DFT results

DFT (r2SCAN) run on tetragonal Fe3B2 (space group P4/mbm) (remark: doubtful) finished: elastic constant C44 = 192.1 GPa, Poisson's ratio (Hill average) = 0.220, longitudinal speed of sound in a polycrystal = 7.914 km/s, transverse speed of sound in a polycrystal = 4.743 km/s, elastic Debye temperature = 755.4 K